crystal & symmetry & case & functional & result \\
\hline
tetragonal HfTeF2 & P4/mmm, tetragonal & +2% (001) biaxial strain & TPSS & E_strain 10.60 meV atom⁻¹; average in-plane stress (σ_xx + σ_yy)/2 (tensile > 0) 3.991 GPa \\
Mg3CoAl9Si5 & P-62m & - & GGA-PBE & cell length a 6.626 Å; c-axis lattice parameter 7.842 Å \\